DD-PBE0 on HSE06 geometries run on beta-Ga2O3 in C2/m, C on O's site next to a vacancy of O, charge +1, spin 1/2, on the O site with 3 Ga at a mean 1.91 Å and the O site with 4 Ga at a mean 2.01 Å, about Cs symmetry, nucleus: Ga with 4 O at 1.79 to 2.04 Å, part of the defect, 4.96 Å from the atom with the most spin (remark: this charge is never the stable one) finished: ⁶⁹Ga nuclear quadrupole coupling eQV_zz/h = 62.1 MHz, N↑ − N↓ in the atom's Voronoi cell = 0.000 electrons
r2SCAN on HSE06 geometries run on wurtzite GaN in P63mc, Fe on Ga's site next to a vacancy of Ga, charge -3, spin 5/2, about C1 symmetry, nucleus: Ga with 4 N at 1.92 to 1.96 Å, 3.2 Å from the atom with the most spin, the higher in isotropic coupling's size of 2 such finished: ⁶⁹Ga nuclear quadrupole coupling eQV_zz/h = -8.85 MHz, N↑ − N↓ in the atom's Voronoi cell = 0.011 electrons
HSE run on InGaZnO₄ in P2/m, pair made of a W substitutional on In and an In monovacancy, Ga and Zn ordered in rows, charge +2, spin 1, on the In site with 6 O at a mean 2.19 Å and the In site with 6 O at a mean 2.19 Å, about C2 symmetry, nucleus: Ga with 5 O at 1.87 to 2.21 Å, 3.83 Å from the atom with the most spin, mean of 2 alike finished: ⁶⁹Ga nuclear quadrupole coupling eQV_zz/h = 12.0 MHz, electric field gradient asymmetry parameter = 0.02, N↑ − N↓ in the atom's Voronoi cell = 0.000 electrons
r2SCAN on HSE06 geometries run on alpha-quartz SiO2 in P3221, Ga on Si's site next to N on O's site, charge 0, spin 1, about C1 symmetry, nucleus: Ga with 3 O at 1.76 to 1.77 Å and 1 N at 2.00 Å, part of the defect, 2.0 Å from the atom with the most spin finished: ⁶⁹Ga nuclear quadrupole coupling eQV_zz/h = 49.1 MHz, N↑ − N↓ in the atom's Voronoi cell = -0.006 electrons